gaseous WBr5, 10 Pa in N₂ carrier gas at 100 Pa
functional: unimolecular rate theory on CCSD(T)//PBE0-D3(BJ)
remark: the same calculation in ωB97M-V missed its lab check on main-group rates; spin-orbit coupling is treated only roughly
common logarithm of the upper bound to the total one-step unimolecular thermal decomposition rate in s⁻¹ at 100 °C: -10.4
common logarithm of the upper bound to the total one-step unimolecular thermal decomposition rate in s⁻¹ at 200 °C: -4.8
common logarithm of the upper bound to the total one-step unimolecular thermal decomposition rate in s⁻¹ at 300 °C: -1.4
common logarithm of the upper bound to the total one-step unimolecular thermal decomposition rate in s⁻¹ at 400 °C: 0.7
minimum possible temperature for the overall single-step unimolecular decomposition rate to reach 0.01 s⁻¹: 280 °C

non-crystalline SiO₂ having 1.4 free OH groups per nm² of surface, one impact of a neutral 25 eV Ar atom, incident along the normal, on a line that passes 1.52 Å from O 3.6 Å below the top and 1.12 Å from O 6.3 Å below the top, slab at 0 K, at the moment of the greatest force on the projectile
functional: r²SCAN
remark: not checked against measurements; one trajectory, not a mean; a learned potential made the glass
potential energy relative to the slab at rest and the projectile at infinity: 15.14 eV

missing O atom near the interface of amorphous HfO₂ with amorphous InGa₃Zn₂O₈, 0.9 Å into the amorphous HfO2 from interface 2, total charge +1, reaction: H in the O vacancy → the vacancy + H on a nearby anion
functional: HISS
remark: one path at one site in one model; the products have a lower arrangement; not checked against measurements
reverse activation energy: 0.14 eV
ΔE_rxn: 1.64 eV

monoclinic HfO₂(1̄11) ALD starting surface with 2.3 terminal hydroxyls and 2.3 bridging hydroxyls (OH) per nm², reaction O-H* + AlMe3 → O-AlMe2* + CH4 (first ligand exchange), 1.31 nm² slab cell
functional: r2SCAN+rVV10
transition-state interatomic distance of the H–C bond made in the reaction: 1.54 Å
transition-state interatomic distance of the Al–O bond made in the reaction: 1.90 Å
R(O-H) in the transition-state geometry, bond broken: 1.12 Å
R(Al-C) in the transition-state geometry, bond broken: 2.21 Å
lower bound on the TS imaginary frequency: 884 cm-1